Simulation summary

Crystal & Space group & Case & Method & Remark & Result \\
\hline
Bi$_5$Hg$_2$Pb & Cm, no. 8 & +2.4% biaxial strain in the (010) plane & WC & - & electronic density of states near the Fermi level (within about 0.2 eV) 0.473 states/eV per atom \\
Co$_2$NiW & P4/mmm, no. 123 & +2.4% uniaxial strain along [001], other dimensions held & PBEsol & doubtful: the average over energy may be far from the value at the Fermi level itself, and can even change the other way & electronic density of states near the Fermi level (within about 0.2 eV) 0.560 states/eV per atom \\
GePdTi & P-62m, no. 189 & +2.4% uniaxial strain along [0001] & r2SCAN+SOC & - & electronic density of states near the Fermi level (within about 0.2 eV) 0.538 states/eV per atom; strain energy per atom 3.434 meV per atom; σ$_{uniaxial}$ (tensile > 0) 2.724 GPa \\
Mo$_2$Ta & Fd-3m, no. 227 & - & optB88-vdW & - & electronic density of states near the Fermi level (within about 0.2 eV) 1.123 states/eV per atom \\
Ga$_2$HfO$_6$Zn & P-6m2, no. 187 & - & r2SCAN+D3(BJ) & - & electronic density of states near the Fermi level (within about 0.2 eV) 0.103 states/eV per atom \\
MnTa$_4$ & I4/m, no. 87 & - & r2SCAN & - & electronic density of states near the Fermi level (within about 0.2 eV) 0.790 states/eV per atom; Voigt–Reuss–Hill shear modulus 68.96 GPa; isotropic Young's modulus in the Voigt–Reuss–Hill (VRH) scheme 187.0 GPa; C$_{11}$ 298.3 GPa; C$_{12}$ 173.8 GPa; C$_{13}$ 170.3 GPa \\
Co$_4$IrTa & F-43m, no. 216 & +0.75% biaxial strain in the (001) plane & HISS & - & electronic density of states near the Fermi level (within about 0.2 eV) 0.468 states/eV per atom; spin polarization near the Fermi level -28.22 %; largest local spin magnetic moment μ$_{spin}$ 2.027 Bohr magnetons \\
Ni$_3$P$_2$ & P-4m2, no. 115 & +1% uniaxial strain along [100] & TM & - & electronic density of states near the Fermi level (within about 0.2 eV) 0.758 states/eV per atom \\